Calculations on Ac₂Si₂S₇ in P4₁2₁2, No. 92 with hybrid DFT (HSE06) yield a calculated direct gap Eg^dir of 2.86 eV, a calculated band gap including spin-orbit coupling of 2.85 eV, a D_calc of 4.19 g/cm3 and an energy above the convex hull of competing phases of 129 meV atom⁻¹.

With r2SCAN+rVV10, we obtain for a (0 1 0)-oriented InGaS₃ surface in Cmc2₁, No. 36 a semilocal ionization energy of 6.97 eV and a semilocal electron affinity χ = E_vac − EC of 4.72 eV.

With DFT (r2SCAN), we obtain for Zn₃C₄H₄Cl₆ in P-1, No. 2 a calculated direct gap Eg^dir of 0.90 eV.

Calculations on Zr₃Ru₄Bi in P4/mmm, No. 123 with r2SCAN+rVV10 yield an atomic volume of 18 Å^3/atom.